DFT results

According to r2SCAN, Ba<sub>2</sub>NiAgN (P4/mmm, tetragonal) has an absorption of a small sphere in water (400 to 700 nm) of 24 μm²/μm³ and an absorption of a small sphere in water (700 to 1350 nm) of 10 μm²/μm³.
At the r2SCAN level, Ti<sub>3</sub>Mn (P4/mmm, tetragonal) shows an absorption of a small sphere in water (400 to 700 nm) of 9.5 μm²/μm³ and an absorption of a small sphere in water (700 to 1350 nm) of 5.5 μm²/μm³.
At the r2SCAN level, CaScAuZn (P4mm, tetragonal) shows an absorption of a small sphere in water (400 to 700 nm) of 27 μm²/μm³ and an absorption of a small sphere in water (700 to 1350 nm) of 6.7 μm²/μm³.
At the r2SCAN level, CaZrRh<sub>2</sub> (P4/mmm, tetragonal) shows an absorption of a small sphere in water (400 to 700 nm) of 20 μm²/μm³ and an absorption of a small sphere in water (700 to 1350 nm) of 6.5 μm²/μm³.
At the r2SCAN level, Sc<sub>6</sub>PTe<sub>3</sub>Se<sub>2</sub> (C2/m, monoclinic) shows an absorption of a small sphere in water (400 to 700 nm) of 16 μm²/μm³ and an absorption of a small sphere in water (700 to 1350 nm) of 10 μm²/μm³.
At the r2SCAN level, La<sub>3</sub>Au<sub>4</sub>Sn<sub>2</sub> (C2/m, monoclinic) shows an absorption of a small sphere in water (400 to 700 nm) of 19 μm²/μm³ and an absorption of a small sphere in water (700 to 1350 nm) of 5.3 μm²/μm³.
According to r2SCAN, Sr<sub>2</sub>PdZn<sub>3</sub> (Pmm2, orthorhombic) has an absorption of a small sphere in water (400 to 700 nm) of 30 μm²/μm³ and an absorption of a small sphere in water (700 to 1350 nm) of 8.6 μm²/μm³.
According to r2SCAN, Rh<sub>6</sub>Ga<sub>5</sub> (Immm, orthorhombic) has an absorption of a small sphere in water (400 to 700 nm) of 17 μm²/μm³ and an absorption of a small sphere in water (700 to 1350 nm) of 7.5 μm²/μm³.